Simulation summary

When p-type carriers in orthorhombic Al1 In1 S5 Sr2 in No. 36 is calculated with HSE06+SOC, the max. power factor/τ (T = 300 K) is 12 ×10¹⁰ W/(m K² s), the max. power factor/τ (T = 600 K) is 22 ×10¹⁰ W/(m K² s) and the max. power factor/τ (T = 900 K) is 28 ×10¹⁰ W/(m K² s).
We ran r²SCAN+SOC on free carriers (electrons) in orthorhombic Cu1 K2 Se4 V1 in No. 70 (remark: The undoped crystal's own electrons and holes change the coefficient by 10 μV/K or more up to 10¹⁹ per cm³ at 900 K, and the second set's often at heavier doping and lower temperature too. Those values hang on the gap, and on giving electrons and holes the same relaxation time. r2SCAN usually makes a gap too narrow. HSE06 gives these bands a gap of 1.89 eV) and found that its max. power factor/τ (T = 300 K) is 9.5 ×10¹⁰ W/(m K² s), its max. power factor/τ (T = 600 K) is 16 ×10¹⁰ W/(m K² s) and its max. power factor/τ (T = 900 K) is 18 ×10¹⁰ W/(m K² s).
When p-type carriers in monoclinic Ba3 N7 P3 in No. 13 is calculated with HSE06+SOC, the max. power factor/τ (T = 300 K) is 14 ×10¹⁰ W/(m K² s), the max. power factor/τ (T = 600 K) is 24 ×10¹⁰ W/(m K² s) and the max. power factor/τ (T = 900 K) is 28 ×10¹⁰ W/(m K² s).
When p-type carriers in orthorhombic Ag1 Cu1 S1 in No. 62 is calculated with r²SCAN+SOC (remark: The undoped crystal's own electrons and holes change the coefficient by 10 μV/K or more up to 10¹⁸ per cm³ at 600 K and up to 10¹⁹ at 900 K, and the second set's often at heavier doping and lower temperature too. Those values, of which some even have their sign reversed, hang on the gap, and on giving electrons and holes the same relaxation time. r2SCAN usually makes a gap too narrow. HSE06 gives these bands a gap of 1.23 eV), the maximum PF/τ at 300 K with a Seebeck coefficient of at least 100 μV/K in magnitude is 8.8 ×10¹⁰ W/(m K² s).
When p-type carriers in orthorhombic B13 C2 Li1 in No. 74 is calculated with HSE06+SOC, the maximum PF/τ at 300 K with a Seebeck coefficient of at least 100 μV/K in magnitude is 6.0 ×10¹⁰ W/(m K² s).
When free carriers (electrons) in monoclinic Al1 Rb6 Sb3 in No. 11 is calculated with r²SCAN+SOC (remark: The undoped crystal's own electrons and holes change the coefficient by 10 μV/K or more up to 10¹⁸ per cm³ at 900 K, and the second set's often at heavier doping and lower temperature too. Those values hang on the gap, and on giving electrons and holes the same relaxation time. r2SCAN usually makes a gap too narrow. HSE06 gives these bands a gap of 0.89 eV), the maximum PF/τ at 300 K with a Seebeck coefficient of at least 100 μV/K in magnitude is 2.1 ×10¹⁰ W/(m K² s) and the maximum PF/τ at 600 K with a Seebeck coefficient of at least 100 μV/K in magnitude is 10 ×10¹⁰ W/(m K² s).
When free carriers (electrons) in tetragonal Ag1 Al1 Te4 Zn2 in No. 121 is calculated with r²SCAN+SOC, the maximum PF/τ at 300 K with a Seebeck coefficient of at least 100 μV/K in magnitude is 1.4 ×10¹⁰ W/(m K² s), the maximum PF/τ at 600 K with a Seebeck coefficient of at least 100 μV/K in magnitude is 12 ×10¹⁰ W/(m K² s) and the maximum PF/τ at 900 K with a Seebeck coefficient of at least 100 μV/K in magnitude is 31 ×10¹⁰ W/(m K² s).
We ran r²SCAN+SOC on p-type carriers in kesterite Ag₂ZnGeS₄ in No. 82 and found that its max. power factor/τ (T = 300 K) is 24 ×10¹⁰ W/(m K² s), its max. power factor/τ (T = 600 K) is 44 ×10¹⁰ W/(m K² s) and its max. power factor/τ (T = 900 K) is 52 ×10¹⁰ W/(m K² s).